Simulation summary

[HSE06] wurtzite AlN [P63mc], Be on Al's site next to C on N's site, in its lowest form at each charge (remark: not checked against measurements): ΔV_rel (q = -1, EF = EV) = 0.6 Å³, relaxation volume (charge state -1, electron reservoir at the CBM) = -6.4 Å³, slope of defect formation energy vs. (001) biaxial tensile strain, charge state -1, Fermi level at VBM = -133 meV/%, strain derivative of the defect formation energy under uniaxial tension along [100], charge state -1, Fermi level at the VBM = -47 meV/%
[DD-r2SCAN] HfO2 [Pca21], F on O's site next to Sr on Hf's site, in its lowest form at each charge (remark: not checked against measurements): ΔV_rel (q = -1, EF = EV) = 13.1 Å³, relaxation volume (charge state -1, electron reservoir at the CBM) = 11.3 Å³, slope of defect formation energy vs. (001) biaxial tensile strain, charge state -1, Fermi level at VBM = -244 meV/%, strain derivative of the defect formation energy under uniaxial tension along [100], charge state -1, Fermi level at the VBM = -57 meV/%
[DD-r2SCAN] monoclinic zirconium oxide, Cl_{O}-Al_{Zr} complex, minimum-energy configuration at every charge state (remark: not checked against measurements): ΔV_rel (q = -1, EF = EV) = 8.6 Å³, relaxation volume (charge state -1, electron reservoir at the CBM) = 8.3 Å³
[HSE06] zincblende zinc(II) sulfide, vanadium substitutional on Zn, minimum-energy configuration at every charge state (remark: not checked against measurements): relaxation volume in charge state 0 = 5.0 Å³, biaxial strain coefficient of the formation energy, (001) plane, tensile strain positive, charge state q = 0 = -19 meV/%, dE_f/dε for uniaxial stress ∥ [110] (ε > 0 in tension, q = 0, min. over orientations) = -18 meV/%, rate of change of the formation energy with uniaxial-stress tensile strain along [110], q = 0, highest value over orientations = -1 meV/%
[HSE06] wurtzite gallium(III) nitride, Be_{i}-Mn_{Ga} complex, minimum-energy configuration at every charge state (remark: the pair may not be bound; not checked against measurements): ΔV_rel (q = +3, EF = EV) = 8.4 Å³, relaxation volume (charge state +3, electron reservoir at the CBM) = 26.7 Å³, slope of defect formation energy vs. (001) biaxial tensile strain, charge state +3, Fermi level at VBM = -208 meV/%, strain sensitivity of the defect formation energy under [100] uniaxial tensile stress, signed minimum over orientations (q = +3, Fermi level at VBM) = -90 meV/%, maximum strain derivative of the defect formation energy over orientations, uniaxial tension along [100], charge state +3, Fermi level at the VBM = -32 meV/%
[HSE06] rhombohedral lanthanum aluminum oxide, H_{i}-Mg_{Al} complex, minimum-energy configuration at every charge state (remark: rough, as the host's stress is far from linear; not checked against measurements): relaxation volume in charge state 0 = 10.1 Å³, biaxial strain coefficient of the formation energy, (001) plane, tensile strain positive, charge state q = 0 = -233 meV/%, dE_f/dε for uniaxial stress ∥ [100] (ε > 0 in tension, q = 0, min. over orientations) = -78 meV/%, rate of change of the formation energy with uniaxial-stress tensile strain along [100], q = 0, highest value over orientations = -1 meV/%
[r²SCAN] hexagonal lanthanum(III) oxide [P-3m1, trigonal], Ge_{La}-Ge_{La} complex, minimum-energy configuration at every charge state (remark: not checked against measurements): ΔV_rel (q = -2, EF = EV) = 9.7 Å³, relaxation volume (charge state -2, electron reservoir at the CBM) = 9.1 Å³, slope of defect formation energy vs. (001) biaxial tensile strain, charge state -2, Fermi level at VBM = -88 meV/%, strain sensitivity of the defect formation energy under [100] uniaxial tensile stress, signed minimum over orientations (q = -2, Fermi level at VBM) = -71 meV/%, maximum strain derivative of the defect formation energy over orientations, uniaxial tension along [100], charge state -2, Fermi level at the VBM = 34 meV/%
[HSE06] C [Fd-3m], Al on C's site next to interstitial C, in its lowest form at each charge: relaxation volume in charge state 0 = 18.8 Å³, lower bound over defect orientations of the formation energy change per unit tensile biaxial strain in the (001) plane, defect charge 0 = -1259 meV/%, biaxial strain coefficient of the defect formation energy ((001) plane, tensile positive), highest value over all orientations, charge state 0 = -701 meV/%, dE_f/dε for uniaxial stress ∥ [110] (ε > 0 in tension, q = 0, min. over orientations) = -663 meV/%, rate of change of the formation energy with uniaxial-stress tensile strain along [110], q = 0, highest value over orientations = -294 meV/%
[DD-r2SCAN] zincblende zinc(II) selenide, Au_{Zn} center, minimum-energy configuration at every charge state (remark: not checked against measurements): relaxation volume in charge state 0 = 5.4 Å³, lower bound over defect orientations of the formation energy change per unit tensile biaxial strain in the (001) plane, defect charge 0 = -79 meV/%, biaxial strain coefficient of the defect formation energy ((001) plane, tensile positive), highest value over all orientations, charge state 0 = 11 meV/%, dE_f/dε for uniaxial stress ∥ [110] (ε > 0 in tension, q = 0, min. over orientations) = -40 meV/%, rate of change of the formation energy with uniaxial-stress tensile strain along [110], q = 0, highest value over orientations = 6 meV/%
[r²SCAN] rutile stannic oxide [P4_2/mnm, tetragonal], Ta_{Sn}-Al_{Sn} complex, minimum-energy configuration at every charge state (remark: not checked against measurements): relaxation volume in charge state 0 = -10.2 Å³, biaxial strain coefficient of the formation energy, (001) plane, tensile strain positive, charge state q = 0 = 105 meV/%, dE_f/dε (uniaxial stress ∥ [100], tensile ε > 0, q = 0) = 21 meV/%
[HSE06] zincite (zinc(II) oxide), Re_{Zn} center, minimum-energy configuration at every charge state (remark: not checked against measurements): ΔV_rel (q = +2, EF = EV) = 12.2 Å³, relaxation volume (charge state +2, electron reservoir at the CBM) = 17.4 Å³, slope of defect formation energy vs. (001) biaxial tensile strain, charge state +2, Fermi level at VBM = -205 meV/%, strain sensitivity of the defect formation energy under [100] uniaxial tensile stress, signed minimum over orientations (q = +2, Fermi level at VBM) = -82 meV/%, maximum strain derivative of the defect formation energy over orientations, uniaxial tension along [100], charge state +2, Fermi level at the VBM = -9 meV/%
[HSE06] corundum (aluminium oxide), Zr_{Al}-Hf_{Al} complex, minimum-energy configuration at every charge state (remark: not checked against measurements): relaxation volume in charge state 0 = 22.5 Å³, biaxial strain coefficient of the formation energy, (001) plane, tensile strain positive, charge state q = 0 = -707 meV/%, dE_f/dε (uniaxial stress ∥ [100], tensile ε > 0, q = 0) = -248 meV/%
[DD-r2SCAN] 4H-carborundum [P6_3mc, hexagonal], P_{Si}-C_{Si} complex, minimum-energy configuration at every charge state (remark: not checked against measurements): ΔV_rel (q = +1, EF = EV) = -12.3 Å³, relaxation volume (charge state +1, electron reservoir at the CBM) = -11.8 Å³, slope of defect formation energy vs. (001) biaxial tensile strain, charge state +1, Fermi level at VBM = 298 meV/%, strain sensitivity of the defect formation energy under [100] uniaxial tensile stress, signed minimum over orientations (q = +1, Fermi level at VBM) = 113 meV/%, maximum strain derivative of the defect formation energy over orientations, uniaxial tension along [100], charge state +1, Fermi level at the VBM = 128 meV/%
[r²SCAN] zincblende gallium(III) phosphide [F-43m, cubic], Sn_{i} center, ground-state configuration along the migration path (remark: a rival form or path lies close; not checked against measurements): ΔV_rel (q = +2, EF = EV) = 31.2 Å³, relaxation volume (charge state +2, electron reservoir at the CBM) = 25.0 Å³
[r²SCAN] rutile germanium oxide, V_{Ge}-W_{Ge} complex, ground-state configuration along the migration path (remark: not checked against measurements): ΔV_rel (q = -2, EF = EV) = 11.2 Å³, relaxation volume (charge state -2, electron reservoir at the CBM) = -5.3 Å³
[PBEsol] c-boron monoarsenide, C_{i} center, ground-state configuration along the migration path (remark: not checked against measurements): relaxation volume in charge state 0 = 11.9 Å³
[r²SCAN] hafnium zirconate [Pc, monoclinic], Mg_{Hf}-La_{Hf} complex, ordered alloy, ground-state structure in each charge state (remark: not checked against measurements): ΔV_rel (q = -1, EF = EV) = 12.5 Å³, relaxation volume (charge state -1, electron reservoir at the CBM) = 10.4 Å³, slope of defect formation energy vs. (001) biaxial tensile strain, charge state -1, Fermi level at VBM = -140 meV/%, strain derivative of the defect formation energy under uniaxial tension along [100], charge state -1, Fermi level at the VBM = 47 meV/%
[HSE06] zincblende gallium(III) antimonide, Te_{Sb} center, minimum-energy configuration at every charge state (remark: not checked against measurements): ΔV_rel (q = +1, EF = EV) = 6.1 Å³, relaxation volume (charge state +1, electron reservoir at the CBM) = 30.6 Å³, slope of defect formation energy vs. (001) biaxial tensile strain, charge state +1, Fermi level at VBM = -24 meV/%, strain derivative of the defect formation energy under uniaxial tension along [110], charge state +1, Fermi level at the VBM = -11 meV/%
[r²SCAN] α-quartz silicon dioxide [P3_221, trigonal], Zr_{Si}-B_{Si} complex, minimum-energy configuration at every charge state (remark: not checked against measurements): relaxation volume in charge state 0 = 6.8 Å³
[r²SCAN] HfSiO4 [I41/amd], interstitial vanadium (V, which isn't a vacancy), in the lowest form on its migration path (remark: not checked against measurements): ΔV_rel (q = +2, EF = EV) = 9.8 Å³, relaxation volume (charge state +2, electron reservoir at the CBM) = 17.8 Å³
[r²SCAN] AlOs [Pm-3m, cubic], Br at a vacancy trap on the Al sublattice, bromine with 8 Os and 6 Al in its coordination shell (remark: rough, from a coarse k-mesh): defect relaxation volume = 4.2 Å³
[r²SCAN] MgO [Fm-3m], Li on Mg's site next to N on O's site, in its lowest form at each charge (remark: not checked against measurements): ΔV_rel (q = +3, EF = EV) = 15.6 Å³, relaxation volume (charge state +3, electron reservoir at the CBM) = 45.0 Å³
[DD-r2SCAN] dicopper oxide [Pn-3m, cubic], V_{O}-Mg_{Cu} complex, minimum-energy configuration at every charge state (remark: not checked against measurements): ΔV_rel (q = -1, EF = EV) = -28.1 Å³, relaxation volume (charge state -1, electron reservoir at the CBM) = -31.4 Å³, biaxial strain coefficient of the defect formation energy ((001) plane, tensile positive), lowest value over all orientations, charge state -1, Fermi energy at the valence-band edge = -34 meV/%, largest (most positive) strain derivative of the formation energy among defect orientations, (001) biaxial tension, charge state -1, Fermi level at the valence band maximum = 113 meV/%, strain sensitivity of the defect formation energy under [110] uniaxial tensile stress, signed minimum over orientations (q = -1, Fermi level at VBM) = -47 meV/%, maximum strain derivative of the defect formation energy over orientations, uniaxial tension along [110], charge state -1, Fermi level at the VBM = 79 meV/%
[DD-r2SCAN] ZrSiO4 [I41/amd], Y on Zr's site next to a vacancy of O, in its lowest form at each charge (remark: not checked against measurements): ΔV_rel (q = -1, EF = EV) = 4.3 Å³, relaxation volume (charge state -1, electron reservoir at the CBM) = 0.0 Å³, slope of defect formation energy vs. (001) biaxial tensile strain, charge state -1, Fermi level at VBM = -84 meV/%, strain sensitivity of the defect formation energy under [100] uniaxial tensile stress, signed minimum over orientations (q = -1, Fermi level at VBM) = -55 meV/%, maximum strain derivative of the defect formation energy over orientations, uniaxial tension along [100], charge state -1, Fermi level at the VBM = -25 meV/%
[r²SCAN] AlSc [Pm-3m, cubic], B interstitial migration, highest TS for 3D diffusion, B coordination: 3 Al + 2 Sc, off-lattice host Al (remark: rough, from a coarse k-mesh): defect relaxation volume = 13.9 Å³
[r²SCAN] molybdenum monophosphide [P-6m2, hexagonal], O at a vacancy trap on the Mo sublattice, oxygen with 2 Mo and 4 P in its coordination shell (remark: rough, from a coarse k-mesh): defect relaxation volume = 1.7 Å³
[r²SCAN] dinickel silicide [Pnma, orthorhombic], S_{i} center, ground-state configuration, S adjacent to 4 Ni and 2 Si (remark: rough, from a coarse k-mesh): defect relaxation volume = 20.8 Å³
[r²SCAN] elemental silicon-I, V_{Si}-S_{Si} complex, minimum-energy configuration at every charge state (remark: the spin is unsure): relaxation volume in charge state 0 = -21.8 Å³, lower bound over defect orientations of the formation energy change per unit tensile biaxial strain in the (001) plane, defect charge 0 = 74 meV/%, biaxial strain coefficient of the defect formation energy ((001) plane, tensile positive), highest value over all orientations, charge state 0 = 213 meV/%, dE_f/dε for uniaxial stress ∥ [110] (ε > 0 in tension, q = 0, min. over orientations) = 3 meV/%, rate of change of the formation energy with uniaxial-stress tensile strain along [110], q = 0, highest value over orientations = 196 meV/%
[DD-r2SCAN] cubic Y2O3 [Ia-3], Bi on Y's site, in its lowest form at each charge (remark: not checked against measurements): ΔV_rel (q = -2, EF = EV) = 16.4 Å³, relaxation volume (charge state -2, electron reservoir at the CBM) = 7.0 Å³, biaxial strain coefficient of the defect formation energy ((001) plane, tensile positive), lowest value over all orientations, charge state -2, Fermi energy at the valence-band edge = -168 meV/%, largest (most positive) strain derivative of the formation energy among defect orientations, (001) biaxial tension, charge state -2, Fermi level at the valence band maximum = -154 meV/%, strain sensitivity of the defect formation energy under [110] uniaxial tensile stress, signed minimum over orientations (q = -2, Fermi level at VBM) = -81 meV/%, maximum strain derivative of the defect formation energy over orientations, uniaxial tension along [110], charge state -2, Fermi level at the VBM = -46 meV/%
[RPBE] rocksalt tantalum monocarbide, Au_{Ta} center (remark: not checked against measurements): defect relaxation volume = 4.5 Å³, slope of the defect formation energy versus biaxial strain in the (001) plane (tensile positive) = -145 meV/%, strain coefficient of the formation energy for uniaxial stress along [100], tension positive = -61 meV/%
[r²SCAN] diamond-cubic germanium, Sb_{Ge}-Ga_{Ge} complex, minimum-energy configuration at every charge state: relaxation volume in charge state 0 = 11.9 Å³, biaxial strain coefficient of the formation energy, (001) plane, tensile strain positive, charge state q = 0 = -69 meV/%, dE_f/dε for uniaxial stress ∥ [110] (ε > 0 in tension, q = 0, min. over orientations) = -35 meV/%, rate of change of the formation energy with uniaxial-stress tensile strain along [110], q = 0, highest value over orientations = -33 meV/%
[r²SCAN] zinc-blende InP [F-43m], Sn on In's site next to a vacancy of P, in its lowest form at each charge: relaxation volume in charge state 0 = -14.1 Å³, lower bound over defect orientations of the formation energy change per unit tensile biaxial strain in the (001) plane, defect charge 0 = 11 meV/%, biaxial strain coefficient of the defect formation energy ((001) plane, tensile positive), highest value over all orientations, charge state 0 = 141 meV/%, dE_f/dε for uniaxial stress ∥ [110] (ε > 0 in tension, q = 0, min. over orientations) = -21 meV/%, rate of change of the formation energy with uniaxial-stress tensile strain along [110], q = 0, highest value over orientations = 120 meV/%